Task: estimate the r2SCAN result for an In atom (bonded to 6 O; 3.55 Å from the defect) at an O vacancy holding two H (charge 0; as two H on metals; the missing O was bonded to 1 In, 1 Ga and 1 Zn; nearest metals Ga at 2.0 Å, Zn at 2.2 Å, In at 2.2 Å, Ga at 3.0 Å and Zn at 3.7 Å) in amorphous InGaZnO4 of low density (4.75 g/cm³) (remark: not checked against measurements; a learned potential made the glass; with the core hole its sign may differ).
Answer: initial-state In 1s binding energy relative to the average for indium in the defect-free film -0.08 eV and initial-state contribution to the In 1s binding energy shift, referenced to the same atom with no defect present -0.01 eV